DFT results

Sb5Se8 (No. 216), (100) face by r²SCAN+rVV10 -> E_vac − E_F 4.8 eV
MnSn2Se4 (No. 166), (0001) face by r²SCAN+rVV10 -> E_vac − E_F 5.3 eV
Mg4Ir2B3 (No. 12), (111) face by r²SCAN -> E_vac − E_F 3.8 eV
Zr4SiAs (P4/mcc), (332) surface by r²SCAN -> E_vac − E_F 3.9 eV
Ni6AlGe (Fm-3m), (110) surface by r²SCAN -> E_vac − E_F 4.3 eV
LuRu3B2 (No. 191), (20-21) face by r²SCAN -> E_vac − E_F 4.2 eV
Nd3Te2 (Pnma), (013) surface by r²SCAN -> E_vac − E_F 2.9 eV
Sc3Te (Cmcm), (131) surface by r²SCAN -> E_vac − E_F 3.3 eV
Ti5Si4 (P41212), (201) surface by GGA-PBEsol -> E_vac − E_F 4.2 eV
Mo2Si (No. 140), (111) face by r²SCAN -> E_vac − E_F 4.3 eV
CsGa7 (No. 166), (0001) face by r²SCAN -> E_vac − E_F 2.5 eV
ZrCu2Al5 (No. 139), (101) face by r²SCAN -> E_vac − E_F 4.4 eV